Computed values

Q: What does PBEsol give for orthorhombic HfTa3Ge2 [Fmm2]?
A: The density of states within about 0.4 eV of the Fermi level is 0.568 states/eV per atom.

Task: estimate the HSE06 result for monoclinic FrPbSb [C2/m].
Answer: density of states within about 0.4 eV of the Fermi level 0.138 states/eV per atom

Task: estimate the BEEF-vdW result for the Sn_As defect in rhombohedral BaCu4As2 [R-3m] (1-in-8 replacement).
Answer: density of states within about 0.4 eV of the Fermi level 0.293 states/eV per atom

Q: What does HSE06 give for Se substituting for P (next to 2 Al and 2 In) in In4Al2N3P3 [Cm] (1 in 9)?
A: The density of states within about 0.4 eV of the Fermi level is 0.059 states/eV per atom.

Task: estimate the N12 result for cubic strontium hexafluorogermanate [Fm-3m].
Answer: mean electron mass 0.72 m_e

Q: What does HISS give for the (110) surface of Fe3Pt2Pd [P4/mmm] (7.6 Å film)?
A: The calculated band gap is 0.0 eV.

Task: estimate the PBEsol result for monoclinic Ni5Pt3Sn8 [C2/m].
Answer: bulk modulus 136 GPa

Q: What does r2SCAN give for the neutral V_La defect (7-fold site) in orthorhombic La2NiS [Cmcm] (cell size N_atoms = 32)?
A: The density of states within about 0.4 eV of the Fermi level is 0.700 states/eV per atom.

Task: estimate the r2SCAN result for orthorhombic TiIn2 [Cmmm].
Answer: volume 20 Å³/atom

Task: estimate the vdW-DF-cx result for tetragonal ordered In0.5Al0.5P (1 1 0) [I-42d] (d_slab = 8.0 Å).
Answer: electron affinity 4.1 eV

Q: What does PBEsol+DMFT give for Ru substituting for Mn in Heusler Co2MnGa [Fm-3m] (1 in 8)?
A: The largest lasting moment of a d shell in the paramagnet is 3.340 μB and the largest instantaneous moment of a d shell is 3.543 μB.

Task: estimate the r2SCAN result for rhombohedral BaLa2Pt [R-3m].
Answer: lattice constant a 4.313 Å and lattice constant c 31.23 Å

Q: What does HSE06 give for the (001) surface of CsZnBr3 [C2/m] (5.8 Å film)?
A: The ionization energy is 7.3 eV.

Q: What does r2SCAN give for the Si_In defect (site 1 of 3) in monoclinic ordered In1.5Ga1.5BAs4 [Pm] (1-in-6 replacement) (remark: doubtful)?
A: The substitution energy is 1.0 eV.

Q: What does PET-OMat-S (machine-learned potential) give for the B_Ge defect in stannite copper zinc germanium sulfide (1-in-4 replacement)?
A: The substitution energy is 0.3 eV.

Task: estimate the HSE12s result for trigonal BaYPt2P2 (11-20) [P-3m1] (d_slab = 4.1 Å) (remark: doubtful).
Answer: density of states within about 0.2 eV of the Fermi level 0.349 states/eV per atom